Within PET-OMAD-S (machine-learned potential), gallium orthoarsenate (F4̄3m, no. 216) is found to have a softest optical mode frequency at q = 0 (negative if unstable) of -156.8 cm⁻¹.